| Compound | Symmetry | Theory | Static dielectric constant used in AMSET | Effective PO phonon energy ħω_PO [meV] |
|---|---|---|---|---|
| Ag2MgGeO4 | I-4 | phonons at Γ and the response to a field (r²SCAN) | 9.7 | 38 |